| Compound | Space group | Case | Method | Result |
|---|---|---|---|---|
| hexagonal Mn6PbSn | P-6m2 | - | r²SCAN | bulk modulus 67 GPa |
| monoclinic Sr2YbTaO6 | P21/c | - | HSE | calculated bandgap energy 5.15 eV |
| cubic Cs3BiTe3 | P213 | light: 520, lifetime: 1, gap: HSE06, bands: semilocal | HSE06, with r2SCAN's spin-orbit correction | calculated absorber band gap in the cell 1.86 eV |
| rhombohedral Fe2GaVO6 | R3 | - | HSE | calculated bandgap energy 1.95 eV |
| triclinic InSnBSe5 | P-1 | - | r2SCAN+rVV10 | crystallographic density Dx 5.57 g/cm³; energy relative to competing phases 149 meV per atom; crystal binding energy relative to isolated atoms 3.53 eV/atom |
| tetragonal V2RuAg | P4/nmm | - | r²SCAN | formation energy per atom -0.26 eV/atom |
| cubic FeRh3Al4 | Im-3m | - | r²SCAN | crystallographic density Dx 7.67 g/cm³; energy relative to competing phases 25 meV per atom; crystal binding energy relative to isolated atoms 5.33 eV/atom; N(EF) 0.23 per eV per atom |
| orthorhombic Be2CON2 | Fmm2 | - | r2SCAN+rVV10 | V/N 8.3 Å3/atom |